First-principles data

r2SCAN+rVV10 predicts that Ho-doped, O-deficient tetragonal Hf$_{0.5}$Zr$_{0.5}$O$_2$ (P42/nmc) with Ho on 18.8% of cation sites and compensating vacancies on 4.69% of O sites (0 GPa, Hf$_{13}$Zr$_{13}$Ho$_6$O$_{61}$ quasirandom supercell, single configuration) (remark: the tetragonal cell is distorted, and is tetragonal only on average; nearer to cubic than to tetragonal) has an effective CN of Ho of 7.3, an average bond distance of Ho to its bonded neighbors of 2.323 Å, an effective CN of Hf of 6.8, an average bond distance of Hf to its bonded neighbors of 2.136 Å, an effective CN of Zr of 6.8 and an average bond distance of Zr to its bonded neighbors of 2.157 Å.